First-principles data

Q: What does r2SCAN+rVV10 give for La2Zr2O7(110) covered by HfIr3(110) (remark: this method failed a lab check: work of separation)?
A: The work per unit area to separate the interface into two free surfaces is 1.57 J m⁻².

Q: What does DFT (r2SCAN) give for ZrNi2Ga on AlAs(110)?
A: The interfacial energy σ is 0.49 J m⁻².